Simulation summary

one bismuth atom on an unsupported, defect-free monolayer of 1H-NbS2 (adatom at its binding site) was studied in rev-vdW-DF2, where its Bader charge of Bi equals 1.02 e, its Hirshfeld moment of Bi equals 0.00 μB, its net spin moment equals 0 μB, its shortest Bi-S distance equals 2.60 Å and its shortest Bi-Nb distance equals 3.09 Å.